Relaxed structures from a DFT study of the gas-phase protolysis MoCp2Cl2 + HI → MoCpCl2I + CpH

They can include metastable forms and fragments. Learned potentials proposed many of the starting structures.

The reactants' complex (10 C, 2 Cl, 11 H, 1 I and 1 Mo atoms, singlet), relaxed in ωB97X-D3(BJ):
25
pbc="F F F"
Mo 0.423 0.03 -0.293
C -0.344 -0.108 -2.533
H 0.351 -0.04 -3.366
C -0.699 -1.297 -1.865
H -0.328 -2.289 -2.112
C -1.544 -0.976 -0.76
H -2.017 -1.683 -0.081
C -1.71 0.443 -0.78
H -2.366 1.001 -0.118
C -0.926 0.991 -1.853
H -0.84 2.038 -2.137
C 1.007 -0.008 2.002
H 1.255 -0.945 2.495
C 1.9 0.792 1.237
H 2.953 0.581 1.069
C 1.171 1.907 0.701
H 1.582 2.717 0.104
C -0.175 1.736 1.107
H -0.989 2.419 0.876
C -0.281 0.54 1.894
H -1.187 0.114 2.323
Cl 1.444 -2.181 -0.006
Cl 2.408 0.353 -1.67
I -1.129 -3.243 2.439
H 0.042 -2.891 1.324

The reactants' complex (10 C, 2 Cl, 11 H, 1 I and 1 Mo atoms, singlet), relaxed in ωB97X-D3(BJ):
25
pbc="F F F"
Mo 0.396 -0.214 -0.253
C -0.445 -0.748 -2.403
H 0.194 -1.203 -3.155
C -1.203 -1.451 -1.446
H -1.246 -2.533 -1.353
C -1.822 -0.516 -0.563
H -2.504 -0.751 0.252
C -1.439 0.783 -1.02
H -1.814 1.72 -0.616
C -0.543 0.642 -2.135
H -0.078 1.44 -2.712
C 0.981 0.234 1.996
H 0.868 -0.531 2.76
C 2.09 0.374 1.115
H 2.979 -0.251 1.112
C 1.826 1.463 0.217
H 2.496 1.841 -0.551
C 0.529 1.935 0.531
H 0.03 2.766 0.038
C -0.002 1.161 1.618
H -0.991 1.251 2.066
Cl 0.541 -2.451 0.742
Cl 2.315 -1.053 -1.498
I -2.173 -1.731 3.161
H -0.987 -2.176 2.096
